First-principles data

At the r²SCAN level, Sr7Zr(BO3)6 (R-3) shows a maximum phonon frequency of 1393 cm⁻¹, a highest zone-centre LO frequency of 1393 cm⁻¹, an average phonon frequency ⟨ω⟩ of 461 cm⁻¹, a Debye temperature from the first moment of the phonon density of states of 884 K, a largest phonon band gap of 183 cm⁻¹ and a vibrational energy at 0 K of 85.7 meV per atom.
According to r²SCAN+rVV10, BiSe2 (C2/m) has a maximum phonon frequency of 268 cm⁻¹, an average phonon frequency ⟨ω⟩ of 111 cm⁻¹, a Debye temperature from the first moment of the phonon density of states of 213 K, a largest phonon band gap of 61 cm⁻¹, a vibrational energy at 0 K of 20.6 meV per atom and a heat capacity per unit mass at constant volume and 298 K of 0.198 J/(g K).